Within PBEsol, antifluorite magnesium plumbide (uniaxial [001] strain of +1.5%) is found to have a lowest zone-centre optic mode frequency (negative when imaginary) of 170.7 cm⁻¹.
Within SevenNet-l3i5 (machine-learned potential), MgLiAs [F-43m, No. 216] (ε = +1.5% along [001], all other strain components zero) is found to have an E_strained − E_unstrained of 1.145 meV atom⁻¹ and a uniaxial stress (+ tensile, − compressive) of 1.217 GPa.